When the reaction Si2H6(g) + H* → Si2H5* + H2(g) (exchange with a surface group; the molecule's Si atom gives one of its own H atoms to the leaving group, and takes the surface's) at a surface Si atom on (111)-oriented Si surface capped with H atoms (cell area 1.15 nm²) is calculated with r2SCAN+rVV10 (remark: its k-points omit Γ, so the gap may be too wide), the highest occupied level of the slab (before the step, relative to vacuum) is -5.00 eV, the lowest unoccupied level of the slab (before the step, relative to vacuum) is -3.74 eV and the highest occupied level of the slab (after the step, with any gaseous product gone, relative to vacuum) is -5.00 eV.

We ran r2SCAN+rVV10 on the etch step (*O)3TiF + HF(g) → (*O)2TiF2···*OH (HF adding across the Ti-O back bond; Ti in place of the reacting Si atom) on α-cristobalite SiO2(101) with 4.9 single silanols per nm² (1.63 nm² cell) and found that its highest occupied level of the slab (before the step, relative to vacuum) is -8.26 eV, its lowest unoccupied level of the slab (before the step, relative to vacuum) is -3.30 eV and its change in the cell's outward dipole (at the transition state, from the surface before the step) is -0.17 e Å.